DFT results

With r2SCAN+rVV10, we obtain for TiAgAu2P5 (C2/m) a ΔH_f of -0.22 eV/atom.

With r2SCAN+rVV10, we obtain for GeSb2Po2Te2 (R-3m) a ΔH_f of -0.07 eV/atom.